DFT results

3R-TiLiS2 [R-3m], neutral titanium vacancy, 52-atom simulation cell by HSE06 → density of states within about 0.4 eV of the Fermi level 0.321 states/eV per atom
In4PAsBiSb [Pm] by r2SCAN → bulk modulus 49 GPa
(10-10)-oriented Zn4La3Mg surface [R-3m], t_film = 5.8 Å by r2SCAN → density of states within about 0.2 eV of the Fermi level 0.899 states/eV per atom
(101)-oriented Cu5AgPt4 surface [P4/mmm], t_film = 10.8 Å by LDA → density of states within about 0.2 eV of the Fermi level 0.735 states/eV per atom
Sr2PdIn2Sn4 [I4/mmm], (101) surface, 17.0 Å film by r2SCAN+D3(BJ)-ATM → work function 3.84 eV
CuAgIr3Ru5 [P3m1], palladium incorporated on the iridium sublattice (site 1 of 3), with 11.1% palladium by PBEsol → lattice constant a 2.698 Å, lattice constant c 21.88 Å, mean distance from the doped site to its 12 nearest neighbours 2.696 Å, change in volume per atom 0.086 %
(100)-oriented HfSeTe surface [F-43m], t_film = 9.7 Å by LDA → work function 5.11 eV
AgCu19 [P-1], neutral Cu vacancy (site 9 of 10), 40-atom cell, Ag-rich by PBEsol → formation energy 1.30 eV
TiLa2MgO6 [P2_1/c], silicon incorporated on the oxygen sublattice (site 3 of 3), substituted fraction x = 1/24 by SCAN+rVV10 → computed widest gap near the Fermi level 1.747 eV, computed gap between filled and empty levels 1.025 eV
(010)-oriented MoWLa2C3 surface [Cm], t_film = 8.5 Å by PET-OMAD-S (machine-learned potential) → surface energy 1.73 J/m²
Al2AsBi [I-42d], neutral interstitial arsenic, 32-atom simulation cell by PBEsol → computed gap between filled and empty levels 0.000 eV
Rb2BaCd2Se2S2 [Cm] by TPSSh → computed band gap 2.33 eV
Ti2Zr2Hf3N7 [C2/m], iron incorporated on the titanium sublattice, with 16.7% iron by PBEsol → lattice constant a 9.944 Å, lattice constant b 4.457 Å, lattice constant c 7.024 Å, mean distance from the doped site to its 6 nearest neighbours 2.271 Å, change in volume per atom 0.099 %
IrY2Ge, (010) thin film, thickness t ≈ 8 Å (ordered-cell indices) by r2SCAN → work function 3.59 eV
Ag2CuAlSe4 [I-4], Co substituting for Cu, 1 in 4 by HISS (remark: doubtful) → net spin moment of the cell 3.855 μB
MgZn3S3Se [P3m1], (11-20) surface, 9.7 Å film by LDA → electron affinity 3.99 eV
monoclinic Ag2CO3, germanium incorporated on the carbon sublattice, substituted fraction x = 1/6 by PBEsol → substitution energy 0.20 eV
orthorhombic ZnCu2SiS4, gallium incorporated on the zinc sublattice, substituted fraction x = 1/4 by r2SCAN+D3(BJ) → net spin moment of the cell 1 μB, largest spin moment on one atom 0.240 μB
RuCaBa2O6 [I4/m], fluorine incorporated on the oxygen sublattice (site 2 of 2), substituted fraction x = 1/18 by PBEsol (remark: not the ground state) → density of states within about 0.4 eV of the Fermi level 0.361 states/eV per atom, spin polarisation near the Fermi level 71.43 %, net spin moment of the cell 6.96 μB, largest spin moment on one atom 1.232 μB
CoMg4 [I4/m], cadmium incorporated on the magnesium sublattice, substituted fraction x = 1/20 by r2SCAN → lattice constant a 7.656 Å, lattice constant c 3.116 Å, mean distance from the doped site to its 2 nearest neighbours 2.702 Å, change in volume per atom -0.509 %
NbRu3Si2 [P4/mmm], Mo substituting for Nb, 1 in 4 by r2SCAN → lattice constant a 2.898 Å, lattice constant c 9.536 Å, mean distance from the doped site to its 14 nearest neighbours 2.885 Å, change in volume per atom -0.702 %
TiCaGeO5 [C2/c], bismuth incorporated on the germanium sublattice, substituted fraction x = 1/4 by SOGGA → net spin moment of the cell 1 μB, largest spin moment on one atom 0.230 μB
Ag4Ni5CoRh2 [P1] by HSE12s (remark: doubtful: it includes the strain energy of another functional's geometry) → energy of mixing from RhCo3Ag2 and RhNi3Ag2 in the Cm structure 6.220 meV/atom
ordered Ga0.4Al0.6N [C2/m], carbon incorporated on the nitrogen sublattice (site 2 of 3), substituted fraction x = 1/20 by mBJ → net spin moment of the cell 1 μB, largest spin moment on one atom 0.296 μB